Simulation summary

crystal & symmetry & measured & method & result \\
\hline
In4TeSe2S & P3m1 & - & PBE+D3(BJ) & calculated density 5.349 g/cm3; average nearest-neighbour interatomic distance 2.680 angstrom; unit cell dimension a 4.070 angstrom; c-axis lattice parameter 16.81 angstrom; average of the 4 shortest interatomic distances from the In site 2.710 angstrom \\
GeSSe & P3m1 & GeSSe (β): density = 3.6 g/cm³ (after shock compression) & PBE+D3(BJ) & calculated density 4.896 g/cm3; average nearest-neighbour interatomic distance 2.479 angstrom; unit cell dimension a 3.506 angstrom; c-axis lattice parameter 5.852 angstrom; average of the 6 shortest interatomic distances from the Ge site 2.493 angstrom \\
Hf$_{2}$Nb$_{3}$SiCN$_{3}$ & Imm2 & - & PBEsol & calculated density 9.760 g/cm3; average nearest-neighbour interatomic distance 2.226 angstrom; unit cell dimension a 3.175 angstrom; lattice parameter b 4.613 angstrom; c-axis lattice parameter 16.68 angstrom; average of the 6 shortest interatomic distances from the Nb site 2.311 angstrom \\
sodium hydride & Fm-3m & density = 1.4 g/cm³ (rock-salt), a = 4.89 Å (rock salt) & PBEsol & calculated density 1.449 g/cm3; average nearest-neighbour interatomic distance 2.396 angstrom; unit cell dimension a 4.792 angstrom; average of the 6 shortest interatomic distances from the H site 2.396 angstrom \\
Ag$_{2}$PtNi & P3m1 & - & PBE & calculated density 12.51 g/cm3; average nearest-neighbour interatomic distance 2.682 angstrom; unit cell dimension a 2.801 angstrom; c-axis lattice parameter 9.168 angstrom; average of the 12 shortest interatomic distances from the Ag site 2.851 angstrom \\
ZrNb2N3 & P4/mmm & - & r2SCAN & calculated density 7.900 g/cm3; average nearest-neighbour interatomic distance 2.211 angstrom; unit cell dimension a 3.157 angstrom; c-axis lattice parameter 13.45 angstrom; average of the 6 shortest interatomic distances from the Zr site 2.239 angstrom \\
HfPbGeSiO8 & P-1 & - & LDA & calculated density 8.007 g/cm3; average nearest-neighbour interatomic distance 1.858 angstrom; unit cell dimension a 4.623 angstrom; lattice parameter b 5.476 angstrom; c-axis lattice parameter 5.480 angstrom; average of the 6 shortest interatomic distances from the Pb site 2.139 angstrom \\
Ba$_{2}$ZrSnO$_{6}$ & Fm-3m & - & PBEsol & calculated density 6.753 g/cm3; average nearest-neighbour interatomic distance 2.243 angstrom; unit cell dimension a 8.296 angstrom; average of the 6 shortest interatomic distances from the Zr site 2.079 angstrom \\
B2 IrGa & - & a = 3.004 Å (CsCl type) & PBE & calculated density 15.20 g/cm3; average nearest-neighbour interatomic distance 2.649 angstrom; unit cell dimension a 3.059 angstrom; average of the 8 shortest interatomic distances from the Ir site 2.649 angstrom \\
hydrogen iodide & Cmc2$_{1}$ & HI (phase not stated): density = 3.58 g/cm³ (corrected to 0 K) & rev-vdW-DF2 & calculated density 3.734 g/cm3; average nearest-neighbour interatomic distance 1.670 angstrom; lattice parameter b 5.737 angstrom; c-axis lattice parameter 5.848 angstrom; average first-shell bond length around the I site 1.670 angstrom \\
PdPtPI & P3m1 & - & r2SCAN & calculated density 9.479 g/cm3; average nearest-neighbour interatomic distance 2.595 angstrom; unit cell dimension a 3.652 angstrom; c-axis lattice parameter 6.966 angstrom; average of the 6 shortest interatomic distances from the P site 2.484 angstrom \\
Ba2AlTaO6 & P4/mmm & - & PBE & calculated density 7.234 g/cm3; average nearest-neighbour interatomic distance 2.153 angstrom; unit cell dimension a 4.041 angstrom; c-axis lattice parameter 8.134 angstrom; average of the 6 shortest interatomic distances from the Al site 2.039 angstrom \\
VNiCu & Imm2 & - & PBEsol & calculated density 8.430 g/cm3; average nearest-neighbour interatomic distance 2.484 angstrom; unit cell dimension a 2.502 angstrom; lattice parameter b 3.627 angstrom; c-axis lattice parameter 7.517 angstrom; average of the 12 shortest interatomic distances from the Cu site 2.525 angstrom \\
Ba2MnVO6 & P4/mmm & - & PBEsol & calculated density 6.689 g/cm3; average nearest-neighbour interatomic distance 2.087 angstrom; unit cell dimension a 3.916 angstrom; c-axis lattice parameter 7.715 angstrom; average of the 6 shortest interatomic distances from the V site 1.933 angstrom \\
CaO2 & I4/mmm & density = 3.23 g/cm³, a = 3.54, c = 5.91 Å (C11) & r2SCAN & calculated density 3.327 g/cm3; average nearest-neighbour interatomic distance 1.806 angstrom; unit cell dimension a 3.268 angstrom; average of the 10 shortest interatomic distances from the Ca site 2.467 angstrom \\
CuNi & P-6m2 & - & PBEsol & calculated density 9.401 g/cm3; average nearest-neighbour interatomic distance 2.468 angstrom; unit cell dimension a 2.468 angstrom; c-axis lattice parameter 4.093 angstrom; average of the 12 shortest interatomic distances from the Cu site 2.481 angstrom \\
TaCrP8 & C2 & - & PBEsol & calculated density 5.047 g/cm3; average nearest-neighbour interatomic distance 2.236 angstrom; unit cell dimension a 5.274 angstrom; lattice parameter b 11.03 angstrom; c-axis lattice parameter 5.813 angstrom; angle β between the conventional lattice vectors a and c 110.6 degrees \\
HgBa$_{2}$CdO$_{4}$ & P4/mmm & - & PBEsol & calculated density 6.612 g/cm3; average nearest-neighbour interatomic distance 2.235 angstrom; unit cell dimension a 4.239 angstrom; c-axis lattice parameter 9.108 angstrom; average of the 4 shortest interatomic distances from the Cd site 2.119 angstrom \\
MgCdSe$_{2}$ & R3m & - & PBE & calculated density 4.319 g/cm3; average nearest-neighbour interatomic distance 2.618 angstrom; unit cell dimension a 4.316 angstrom; c-axis lattice parameter 21.07 angstrom; average of the 4 shortest interatomic distances from the Se site 2.641 angstrom \\
ScYBiAlO$_{6}$ & R3 & - & PBE & calculated density 6.072 g/cm3; average nearest-neighbour interatomic distance 2.050 angstrom; unit cell dimension a 5.573 angstrom; c-axis lattice parameter 14.21 angstrom; average of the 6 shortest interatomic distances from the Y site 2.270 angstrom \\
GeSi$_{4}$C$_{5}$ & P3m1 & - & PBEsol & calculated density 3.820 g/cm3; average nearest-neighbour interatomic distance 1.894 angstrom; unit cell dimension a 3.109 angstrom; c-axis lattice parameter 12.72 angstrom; average of the 4 shortest interatomic distances from the Ge site 1.943 angstrom \\
PbSnF$_{2}$Br$_{2}$ & P4mm & - & r2SCAN & calculated density 6.543 g/cm3; average nearest-neighbour interatomic distance 2.724 angstrom; unit cell dimension a 4.121 angstrom; c-axis lattice parameter 7.826 angstrom; average of the 13 shortest interatomic distances from the Br site 3.469 angstrom \\
LuInGa$_{2}$O$_{6}$ & P-3m1 & - & PBEsol & calculated density 7.422 g/cm3; average nearest-neighbour interatomic distance 1.992 angstrom; unit cell dimension a 3.379 angstrom; c-axis lattice parameter 11.88 angstrom; average of the 6 shortest interatomic distances from the Lu site 2.212 angstrom \\
Mn$_{2}$PCl & P4mm & - & rev-vdW-DF2 & calculated density 3.829 g/cm3; average nearest-neighbour interatomic distance 2.353 angstrom; unit cell dimension a 3.856 angstrom; c-axis lattice parameter 5.141 angstrom; average of the 4 shortest interatomic distances from the P site 2.336 angstrom \\
S & Pmma & S (rhombic α, Fddd): density = 2.07 g/cm³ (293 K) & PBE & calculated density 2.330 g/cm3; average nearest-neighbour interatomic distance 2.320 angstrom; unit cell dimension a 7.933 angstrom; lattice parameter b 2.471 angstrom; average of the 6 shortest interatomic distances from the S site 2.727 angstrom \\
Cu4SiCS6 & C2 & - & PBEsol & calculated density 3.873 g/cm3; average nearest-neighbour interatomic distance 2.007 angstrom; unit cell dimension a 10.64 angstrom; lattice parameter b 6.110 angstrom; c-axis lattice parameter 7.341 angstrom; angle β between the conventional lattice vectors a and c 119.0 degrees \\
RuNiCu & P3m1 & - & PBE & calculated density 9.945 g/cm3; average nearest-neighbour interatomic distance 2.537 angstrom; unit cell dimension a 2.612 angstrom; c-axis lattice parameter 6.311 angstrom; average of the 12 shortest interatomic distances from the Ru site 2.610 angstrom \\
SiSn & Pm-3m & - & r2SCAN & calculated density 5.809 g/cm3; average nearest-neighbour interatomic distance 3.009 angstrom; unit cell dimension a 3.475 angstrom; shortest Sn–X distance (X any atom) 3.009 angstrom \\
gold & I4/mmm & Au (native gold, Fm-3m): density = 19 g/cm³ & LDA & calculated density 19.55 g/cm3; average nearest-neighbour interatomic distance 2.804 angstrom; unit cell dimension a 3.389 angstrom; c-axis lattice parameter 2.914 angstrom; average of the 14 shortest interatomic distances from the Au site 2.987 angstrom \\
lutetium tantalate & P-4m2 & LuTaO4 (phase not stated): density = 9.75 g/cm³ & PBE & calculated density 10.30 g/cm3; unit cell dimension a 3.564 angstrom; c-axis lattice parameter 5.327 angstrom \\
1T-RhTe2 & P-3m1 & density = 8.26 g/cm³ (X-ray density), a = 3.92, c = 5.41 Å (CdI2 type, high-temperature form, quenched from 1200 C, X-ray diffraction) & rev-vdW-DF2 & calculated density 8.209 g/cm3; average nearest-neighbour interatomic distance 2.660 angstrom; unit cell dimension a 3.932 angstrom; c-axis lattice parameter 5.409 angstrom; average of the 6 shortest interatomic distances from the Rh site 2.660 angstrom \\
TaMo$_{3}$ & Pmma & - & PBE & calculated density 11.92 g/cm3; average nearest-neighbour interatomic distance 2.751 angstrom; unit cell dimension a 4.528 angstrom; lattice parameter b 4.503 angstrom; c-axis lattice parameter 6.404 angstrom \\